DFT results

crystal	case	method	remark	free-surface segregation energy, ΔE_seg^FS, relative to substitutional solute in bulk Mo, for the lowest-energy site on either fracture surface (negative = segregation favored) [eV]
Ti at the Σ19 (116)[1-10] symmetric tilt grain boundary in bcc Mo	one solute atom per 0.61 nm²	r2SCAN	not checked against measurements	-0.22